formula	symmetry	system	method	remark	result
a-SiO2 with 4.1 F atoms/nm²	-	etch step (*O)SiF3 + HF(g) → *OH + SiF4(g) (HF breaking the last Si-O back bond; once the site has reacted with 1 HF), surface Si with pre-reaction bonds to F of 1.56, 1.57 and 1.57 Å and to O of 1.61 Å, of which the 1.61 Å one breaks, lateral cell area 1.45 nm²	r2SCAN+rVV10	one patch of a glass that a learned potential made; one site of one small amorphous model; the surface is metastable, as it has a lower form	final-state length of the newly formed O–H bond 0.97 Å
HBr adsorbed on Si-terminated C54-TiSi2(111) precovered with 8.8 Br per nm²	-	1.36 nm² cell	rev-vdW-DF2	the surface itself rearranges; an adsorbed state may be short-lived; the layer has a lower arrangement that the search missed; the search may have missed a lower arrangement of the layer; may include a further rebuilding of the surface; the layer is metastable	intra-adsorbate Br–H bond length 1.45 Å
Si3H8(a) + Br(a) → SiH3SiH2SiH2(a) + HBr(a) step on the Si termination of TiSi(210) (axis lengths b < c < a)	-	-	RPBE//rev-vdW-DF2	not checked against measurements; an adsorbate has partly split	surface reaction energy ΔE, each adsorbate in its own cell 0.92 eV
bare Ru(0001)	-	(benzene)(1,3-cyclohexadiene)ruthenium adsorbed, 1.01 nm² cell	r2SCAN+rVV10	crowded by its periodic images; the adsorbed molecule has a nearly broken bond	change in surface dipole moment per simulation cell upon adsorption (positive when its positive end faces outward) 0.83 e Å; ΔΦ -1.53 eV; zero-point vibrational energy correction to E_ads -0.16 eV; harmonic adsorption entropy at 250 °C and 1 bar -228 J/(mol K)
breakdown of Ti(NH2)(HI)I3 already adsorbed on N/Ti-terminated TiN(100) into Ti(NH2)I3* and HI*	-	-	harmonic transition-state theory on RPBE//rev-vdW-DF2	the path may rise further; only an estimate, as no saddle converged	common logarithm of the rate constant of the back reaction in s⁻¹ per site, at 300 °C and unit coverages 1.9
amorphous Si3N4 with 4.3 NH2 and 4.3 NH per nm²	-	reaction N-H* + Mo(NtBu)2(NMe2)2 → N-Mo(NtBu)2(NMe2)* + HNMe2 (Mo(NtBu)2(NMe2)2 = bis(tert-butylimido)bis(dimethylamido)molybdenum) at a full inhibitor layer of butanal (bound by butanal → C4H8O*; 0.9 per nm²), 1.16 nm² cell	HSE06-D3(BJ)//r2SCAN+rVV10	not checked against measurements; its edge-sharing tetrahedra may be unusually reactive; one patch of a glass that a learned potential made; the slab has a lower form	apparent activation energy relative to the separated reactants -0.48 eV; shift of the transition-state energy by the inhibitor, inhibited less uninhibited surface, each at its best site 0.02 eV; energy change of reaction from isolated reactants to adsorbed products -1.27 eV; reaction energy including product desorption, relative to the separated reactants -0.93 eV
Sc-substituted wurtzite GaN (41.7% cation-site substitution)	-	(0001) layer, -3% biaxial strain, one quasi-random Ga28Sc20N48 structure, lowest polarization-inversion path found with no constraint on the path, 48 formula units	r2SCAN+rVV10	-	transition-state volume per cation 24.97 Å³; c/a ratio in the transition-state geometry 1.707; calculated energy gap (at the transition state) 2.86 eV
the reaction CHC(CH)N* → CHCCH* + N* on Si-terminated CoSi2(111) precovered with 16.1 Si per nm²	-	1.12 nm² cell	r2SCAN+rVV10//rev-vdW-DF2	the same calculation in rev-vdW-DF2 missed its lab check on clean surfaces' barriers	activation energy (Ea) relative to the adsorbed reactant state 1.01 eV; coverage-induced shift of the transition-state energy from its clean-surface value, both relative to the gas phase 0.72 eV
M-phase (P21/c) ZrO2 (111) film with 6 layers of metal ions and vacuum on both sides	-	clean surface	r2SCAN+rVV10	not checked against measurements; the k-mesh can miss a band edge	χ (bulk CBM, two-surface average) 3.08 eV
the reaction CH2N* → CH2* + N* on Si-terminated tetragonal WSi2(112)	-	-	rev-vdW-DF2	this method missed its lab check; the surface itself rearranges	activation energy (Ea) relative to the adsorbed reactant state 0.98 eV
polar orthorhombic (Pca21) Hf0.5Zr0.5O2 with Sc on 6.25% of the cation sites and compensating vacancies on 1.56% of the O sites	-	(111) film at -3% biaxial strain, one quasi-random Hf15Zr15Sc2O63 cell, uniform polarization reversal through the tetragonal structure	r2SCAN+rVV10	-	mean anion displacement relative to the cations 0.564 Å; path-averaged Z* per anion -1.97 e
Si4O5N2 in non-crystalline form	-	one triplet O2 molecule, at one cell's bottleneck, in a ring of 7 Si, 2 N and 5 O atoms, centred 2.02 Å from the nearest atom of the undisturbed glass, closest contact O to N 2.32 Å	PBE0-D3(BJ) on r2SCAN+rVV10 geometries	not checked against measurements; a learned potential made the glass; the search can miss sites where the gas takes an electron or reacts	activation energy of permeability (peak of the lowest-barrier path across the glass, gas-phase reference) 2.23 eV; diffusion energy barrier ΔE_diff (top of the easiest pathway through the glass, with the lowest-energy site as zero) 2.32 eV
clean Pt(111)	-	reaction Hf(NMe2)4 → C8H23HfN4* + H* (by C-H scission; Hf(NMe2)4 = tetrakis(dimethylamido)hafnium) at a full inhibitor layer of (dimethylamino)trimethylsilane (bound by SiMe3(NMe2) → SiC5H14N* + ½ H2; 1.8 per nm²), 1.67 nm² surface unit cell, gas-phase pressure of 10 Pa	transition-state theory on r2SCAN+rVV10	not checked against measurements; from a constrained structure, not a true saddle; with estimated vibrations	Arrhenius activation energy of the reaction from the adsorbed state at 250 °C 0.48 eV; lg(A/s⁻¹) for the forward reaction of the adsorbed reactant, T = 250 °C 9.2; base-10 logarithm of the unimolecular rate constant from the adsorbed state in s⁻¹ at 250 °C 4.6; log kb (base 10, backward reaction, s⁻¹) at 250 °C 11.4; log10 of the fraction of impinging molecules that react at 250 °C -8.0
gas-phase reaction TaCl4(OPh) → TaCl4 + OPh	-	-	a collision-limit estimate on ωB97M-V//PBE0-D3(BJ)	not checked against measurements	log₁₀ of the upper-bound high-pressure-limit rate coefficient in s⁻¹ at 200 °C -13.7; log₁₀ of the upper-bound high-pressure-limit rate coefficient in s⁻¹ at 300 °C -7.9; log₁₀ of the upper-bound high-pressure-limit rate coefficient in s⁻¹ at 400 °C -3.9
α-Al2O3	R-3c	vacancy of Al, charge -2, spin 1/2, about C1 symmetry, nucleus: O with 3 Al at 1.77 to 1.84 Å, 2.7 Å from the atom with the most spin	r2SCAN on HSE06 geometries	-	electric quadrupole interaction constant eQV_zz/h of O-17 3.80 MHz; integrated spin magnetization in the atom's Voronoi volume 0.035 electrons
the aqueous cleavage of the Si-O bond of SiF3-OSO2OH (a cluster model of SiO2 in sulfuric acid) by F⁻	-	3 further explicit waters, etchant at 1 mol/L, associative path	LC-ωPBE-D3(BJ)/SMD//B3LYP-D4	this method missed its lab check	Gibbs free energy of activation ΔG‡ at 25 °C for the greatest climb from the reactants or any previously reached minimum 25.3 kJ mol⁻¹; log10 of the reaction rate per bond in 1/s from the Eyring equation at 25 °C with 1 M etchant 8.4
free-standing pristine monolayer 1H-MoSe2	-	in a periodic sheet of 81 atoms	HSE06-D3(BJ) on r2SCAN+rVV10 geometries	-	calculated gap between the filled and empty levels at Γ 1.92 eV
amorphous In-Ga-Zn-O (In:Ga:Zn = 5:1:6)	-	O atom (bonded to 1 Ga and 3 Zn; 3.99 Å from the defect) at an O vacancy holding one H (charge -1; as H on metal; the missing O was bonded to 1 In, 1 Ga and 2 Zn; nearest metals Zn at 2.0 Å, In at 2.1 Å, Zn at 2.3 Å, Ga at 2.4 Å and Zn at 2.9 Å)	HSE06 on r2SCAN geometries	such values missed their lab check; a learned potential made the glass; it may ionize in a larger cell; metals trap two of the electrons, and in HSE06 such forms are almost never as stable as charge +1	C_Q (e²qQ/h) of ¹⁷O 4.70 MHz
otherwise H-covered Si(001)-2×1	-	band of the antisymmetric N-H stretch of NH2 bonded to Ge (one mode per cell) at the reacting site after the step NH3(g) → NH2* + H* (at the two atoms of one dimer (bare Ge and bare Ge)), 2.4 nm² cell	PBEsol	not checked against measurements; the product may have lower forms	infrared intensity I⊥ (per cell, field perpendicular to the surface plane) 0.0 km/mol
zincblende GeSi	F-43m	substitutional Y on the Si site	HSE06	not converged with the cell's size; a charge may not be stable; not checked against measurements	emission bandwidth at 300 K for electron capture by a center of charge 0 0.30 eV
clean Ge(001)-2x1	-	reaction C2H4(g) → C2H4* (addition to dangling bonds; one C atom bonds to each site) at the two atoms of one dimer (bare Ge and bare Ge), 2.56 nm² surface cell	RPBE//r2SCAN+rVV10	not checked against measurements	binding energy before reaction (negative if bound) -0.06 eV; energy change on going from the separated reactants to the product -0.55 eV
clean Cu(111)	-	ordered monolayer of the thiol C11H22S (R-SH → RS* + ½ H2, R = undec-10-enyl), areal density 4.55 nm⁻², 1-molecule supercell	optB88-vdW on rev-vdW-DF2 geometries	not checked against measurements; noisy by about 0.05 eV	bare-substrate work function 5.06 eV
AuAl2	Fm-3m	fluorite structure, (001)[100] shear, other stress components relaxed	PBEsol	the structure may change to another form before the highest stress	shear stress (true) at 21% applied shear strain 3.76 GPa
decomposition of surface-bound CH3CH2CH2CH2 to surface-bound CH3CH2CH2CH and hydrogen adatom on Ni(111)	-	-	rev-vdW-DF2	this method missed its lab check	activation energy (Ea) relative to the adsorbed reactant state 0.44 eV